tetragonal FeSrCO2 [#123], -4.5% uniaxial strain along [001], other dimensions held | DFT (PBEsol) | net magnetization: 0.3 μ_B/atom
monoclinic In3Sc2Y3N8 [#8] | DFT (PBEsol) | theoretical VBM–CBM gap: 1.1 eV
ScIn4GaN6 [P3m1], +1% biaxial strain in the (0001) plane | DFT-LDA | unit-cell parameter a: 3.488 Å | cell parameter along the c axis: 16.37 Å | mass per unit volume: 6.336 g/cm³ | average nearest-neighbor distance: 2.077 Å | shortest In–neighbor distance in the first coordination shell: 2.128 Å | largest In–ligand distance in the first coordination shell: 2.175 Å
rhombohedral RuZrN2 [#166] | SevenNet-0+D3(BJ) (machine-learned potential) | wavenumber of the lowest-lying optical phonon at the Brillouin zone centre (negative if imaginary): -167.9 1/cm
rhombohedral GaAgSTe [#160] | SevenNet-l3i5 (machine-learned potential) | wavenumber of the lowest-lying optical phonon at the Brillouin zone centre (negative if imaginary): -44.83 1/cm
tetragonal TiPbO3 [#99], +3% biaxial strain in the (001) plane, other dimensions held | GW (G0W0@PBE) | theoretical Eg^dir: 3.704 eV
cubic FeMgPbH6 [#216] | DFT (PBEsol) | formation energy: 0.0 eV atom⁻¹
orthorhombic MoWNb2 [#25], +1% biaxial strain in the (001) plane | MACE-MPA-0 (machine-learned potential) | volume: 17 Å^3/atom
CrMoO6 [Pmm2] | DFT (PBEsol) | mass per unit volume: 3.682 g/cm³ | average nearest-neighbor distance: 1.721 Å | unit-cell parameter a: 3.590 Å | unit-cell parameter b: 7.113 Å | cell parameter along the c axis: 4.308 Å | average nearest-neighbor distance at the 5-coordinate Cr site: 1.752 Å
trigonal Sn3TiS4Se4 [#156], -2% uniaxial strain along [0001] | PBE+D3(BJ) | strain-induced change in total energy: 1.310 meV per atom | σ (uniaxial, tension positive): -0.735 GPa
monoclinic Sn4SSeTe2 [#6], +1.6% biaxial strain in the (001) plane | DFT-LDA | strain-induced change in total energy: 2.338 meV per atom | half-trace of the in-plane stress tensor (compression negative): 0.904 GPa
GeSi3C3Sn [P3m1], -1.5% biaxial strain in the (0001) plane | AM05 | density of states within about 0.2 eV of the Fermi energy: 0.173 states/eV per atom
ScCu2InO4 [P-3m1], +1.5% biaxial strain in the (0001) plane | DFT (r2SCAN) | unit-cell parameter a: 3.315 Å | cell parameter along the c axis: 11.40 Å | mass per unit volume: 5.368 g/cm³ | average nearest-neighbor distance: 1.912 Å | shortest Cu–neighbor distance in the first coordination shell: 1.821 Å | largest Cu–ligand distance in the first coordination shell: 1.838 Å
hexagonal NbSiC2 [#186] | AM05 | volume: 12 Å^3/atom
cubic Al4ZnCdO8 [#216], at 20 GPa | optB88-vdW | volume: 9 Å^3/atom
hexagonal AuScGe [#186], at 10 GPa | DFT (r2SCAN) (remark: doubtful) | density of states within about 0.2 eV of the Fermi energy: 0.145 states/eV per atom